Calculated properties

HfCl4 adsorbate on the clean (111) surface of aluminum, molecular adsorption, coverage 0.91 nm⁻²; r2SCAN+rVV10; length of the shortest adsorbate-to-surface Hf-Al bond 2.90 angstrom; length of the shortest adsorbate-to-surface Cl-Al bond 2.36 angstrom; largest change in hafnium-chlorine bond length on adsorption 0.247 angstrom